Cs$_2$GeHgSe$_4$ (I-42m) / PET-OMAD-S (machine-learned potential) / isotropic shear modulus μ (Hill approximation): 9.16 GPa / Hill-averaged Young's modulus: 23.79 GPa / elastic stiffness coefficient c$_{11}$: 33.05 GPa / elastic stiffness coefficient c$_{12}$: 10.43 GPa / elastic stiffness coefficient c$_{13}$: 6.66 GPa / elastic stiffness coefficient c$_{33}$: 71.61 GPa
Pd$_3$Pt$_6$ScY$_2$ (C2/m) / PET-OMat-S (machine-learned potential) / isotropic shear modulus μ (Hill approximation): 65.73 GPa / Hill-averaged Young's modulus: 173.3 GPa / highest zone-center phonon frequency of the computed cell: 213.6 cm-1 / mixing energy relative to YPt$_2$Pd and ScPt$_2$Pd in the P4/mmm structure: 8.228 meV/atom / Hill-averaged Poisson ratio: 0.318 / polycrystalline longitudinal elastic wave velocity v$_l$: 4.206 km/s
Ag$_3$Sc$_2$ (I4/mmm) / PET-OMat-S (machine-learned potential) / isotropic shear modulus μ (Hill approximation): 30.62 GPa / Hill-averaged Young's modulus: 81.46 GPa / elastic stiffness coefficient c$_{11}$: 97.75 GPa / elastic stiffness coefficient c$_{12}$: 75.95 GPa / elastic stiffness coefficient c$_{13}$: 64.04 GPa / elastic stiffness coefficient c$_{33}$: 116.0 GPa
Pb$_3$S$_2$Se (Immm) / DFT-PBEsol / isotropic shear modulus μ (Hill approximation): 31.45 GPa / Hill-averaged Young's modulus: 79.88 GPa / Hill-averaged Poisson ratio: 0.270 / polycrystalline longitudinal elastic wave velocity v$_l$: 3.535 km/s / polycrystalline transverse sound velocity: 1.984 km/s / elastic Debye temperature θ$_D$: 220.5 K
SrTe$_4$Y$_2$ (P2/m) / SevenNet-0 (machine-learned potential) / isotropic shear modulus μ (Hill approximation): 15.56 GPa / Hill-averaged Young's modulus: 39.37 GPa / Hill-averaged Poisson ratio: 0.265 / polycrystalline longitudinal elastic wave velocity v$_l$: 3.148 km/s / polycrystalline transverse sound velocity: 1.781 km/s / elastic Debye temperature θ$_D$: 176.2 K
CuHfPdSi$_2$ (I-4m2) / PET-OMat-S (machine-learned potential) / isotropic shear modulus μ (Hill approximation): 49.55 GPa / Hill-averaged Young's modulus: 134.3 GPa / elastic stiffness coefficient c$_{11}$: 179.2 GPa / elastic stiffness coefficient c$_{12}$: 138.7 GPa / elastic stiffness coefficient c$_{13}$: 132.2 GPa / elastic stiffness coefficient c$_{33}$: 243.3 GPa
AuTaZn$_4$ (P6/mmm) / SevenNet-0 (machine-learned potential) / isotropic shear modulus μ (Hill approximation): 26.30 GPa / Hill-averaged Young's modulus: 74.33 GPa / elastic stiffness coefficient c$_{11}$: 188.0 GPa / elastic stiffness coefficient c$_{12}$: 129.9 GPa / elastic stiffness coefficient c$_{13}$: 103.8 GPa / elastic stiffness coefficient c$_{33}$: 234.9 GPa
Li$_2$PTl (Fm-3m) / MACE-MPA-0 (machine-learned potential) / isotropic shear modulus μ (Hill approximation): 6.02 GPa / Hill-averaged Young's modulus: 17.32 GPa / elastic stiffness coefficient c$_{11}$: 75.90 GPa / elastic stiffness coefficient c$_{12}$: 33.60 GPa / elastic stiffness coefficient c$_{44}$: 1.64 GPa / Hill-averaged Poisson ratio: 0.440
Ba$_2$CdIn$_2$MgPt$_4$ (C222) / SevenNet-0 (machine-learned potential) / isotropic shear modulus μ (Hill approximation): 15.38 GPa / Hill-averaged Young's modulus: 42.77 GPa / highest zone-center phonon frequency of the computed cell: 216.2 cm-1 / mixing energy relative to BaMgPt$_2$In and BaCdPt$_2$In in the I-4m2 structure: -0.917 meV/atom / Hill-averaged Poisson ratio: 0.391 / polycrystalline longitudinal elastic wave velocity v$_l$: 2.970 km/s
Cu$_7$Ga (Fm-3m) / DFT-PBEsol / isotropic shear modulus μ (Hill approximation): 61.77 GPa / Hill-averaged Young's modulus: 164.2 GPa / elastic stiffness coefficient c$_{11}$: 204.0 GPa / elastic stiffness coefficient c$_{12}$: 138.5 GPa / elastic stiffness coefficient c$_{44}$: 94.28 GPa / Hill-averaged Poisson ratio: 0.329
MgSeTe$_3$Zn$_3$ (R3m) / PET-MAD-S 1.6+D3(BJ) (machine-learned potential) / isotropic shear modulus μ (Hill approximation): 21.55 GPa / Hill-averaged Young's modulus: 56.46 GPa / elastic stiffness coefficient c$_{11}$: 85.16 GPa / elastic stiffness coefficient c$_{12}$: 34.71 GPa / elastic stiffness coefficient c$_{13}$: 29.09 GPa / elastic stiffness coefficient c$_{33}$: 88.94 GPa
CuLa$_2$NZn (P4/mmm) / PET-OMat-S (machine-learned potential) / isotropic shear modulus μ (Hill approximation): 36.70 GPa / Hill-averaged Young's modulus: 94.72 GPa / elastic stiffness coefficient c$_{11}$: 132.6 GPa / elastic stiffness coefficient c$_{12}$: 37.36 GPa / elastic stiffness coefficient c$_{13}$: 52.72 GPa / elastic stiffness coefficient c$_{33}$: 128.0 GPa
As$_4$CdHgSr$_4$ (Cm) / DFT-PBEsol / isotropic shear modulus μ (Hill approximation): 25.60 GPa / Hill-averaged Young's modulus: 64.19 GPa / highest zone-center phonon frequency of the computed cell: 182.2 cm-1 / mixing energy relative to Sr$_2$CdAs$_2$ and Sr$_2$HgAs$_2$ in the Cmc21 structure: 0.057 meV/atom / Hill-averaged Poisson ratio: 0.254 / polycrystalline longitudinal elastic wave velocity v$_l$: 3.679 km/s
Hg$_5$S$_4$Te (P3m1) / MACE-MPA-0 (machine-learned potential) / isotropic shear modulus μ (Hill approximation): 13.18 GPa / Hill-averaged Young's modulus: 35.85 GPa / elastic stiffness coefficient c$_{11}$: 60.08 GPa / elastic stiffness coefficient c$_{12}$: 34.78 GPa / elastic stiffness coefficient c$_{13}$: 30.84 GPa / elastic stiffness coefficient c$_{33}$: 71.09 GPa
CsKO (R3m) / MACE-MPA-0 (machine-learned potential) (remark: doubtful: it relaxed to a cell whose proportions differ from the given one's by over 8%) / isotropic shear modulus μ (Hill approximation): 3.27 GPa / Hill-averaged Young's modulus: 8.58 GPa / elastic stiffness coefficient c$_{11}$: 25.35 GPa / elastic stiffness coefficient c$_{12}$: 11.45 GPa / elastic stiffness coefficient c$_{13}$: 2.22 GPa / elastic stiffness coefficient c$_{33}$: 6.15 GPa
Mg4SSeTe2 (Cm, monoclinic) / DFT-PBEsol / isotropic shear modulus μ (Hill approximation): 13.71 GPa / Hill-averaged Young's modulus: 37.11 GPa / Hill-averaged Poisson ratio: 0.353 / polycrystalline longitudinal elastic wave velocity v$_l$: 4.236 km/s / polycrystalline transverse sound velocity: 2.017 km/s